Within DFT-HSE06, a (101) surface slab of CaCl2 (about 14 Å thick, with I for the outermost Cl) is found to have a computed bandgap of 4.91 eV. Sn2S2SeTe (Pm, No. 6) was studied in HSE06+D3(BJ), where its computed bandgap equals 0.47 eV. a PtNi3(100) slab (I4/mmm, No. 139) (3.6 Å film) was studied in DFT-HSE06, where its computed bandgap equals 0.00 eV. Within DFT-PBEsol, the (110) surface of V4Pt5Au (P4/mmm) (7.6 Å film) is found to have a computed bandgap of 0.00 eV.